Q: What does MACE-MPA-0 (machine-learned potential) give for rhombohedral Mo3V4 (space group R-3m)?
A: The formation energy is -0.12 eV/atom.

Q: What does r2SCAN give for orthorhombic NiMoZrSi3 (space group Amm2)?
A: The volume is 15.0 Å³/atom.